## free-standing ZrO2 slab (parent phase: tetragonal P42/nmc, orientation: (101), cation layers: 6), indexed to lattice parameters 3.6, 3.6 and 5.2 Å, clean slab, each 45 Å² surface cell containing 1 O vacancy and 2 Dy on second-cation-layer Zr sites
PBEsol on r2SCAN+rVV10 geometries results
remark: the same calculation in r2SCAN+rVV10 missed its lab check; the doped film is only metastable with the dopants in the middle
ΔE_seg(Dy) relative to the middle of the film, < 0 if favorable: -0.406 eV per Dy